With hybrid DFT (HSE06), we obtain for Sr3Hg2 (#127) (DFT-r2SCAN optimised crystal structure) (remark: a lower, magnetic state may exist) an average Fermi velocity of 4.96 ×10⁵ m/s.
With DFT (PBEsol), we obtain for NbRh (#10) (r2SCAN-optimized geometry with lattice parameters b < a < c) (remark: the lattice has imaginary phonons at 295 K in one or more functionals) an average Fermi velocity of 4.54 ×10⁵ m/s.
With DFT (r2SCAN), we obtain for TiPdGe (Pnma) (r2SCAN structure, axes b < a < c) (remark: its Fermi surface is small, so slight doping could change this greatly) an average Fermi velocity of 2.19 ×10⁵ m/s.
Calculations on LuSi (#63) (r2SCAN cell and atomic positions, with b > a > c) with DFT (PBEsol) yield an average Fermi velocity of 5.45 ×10⁵ m/s.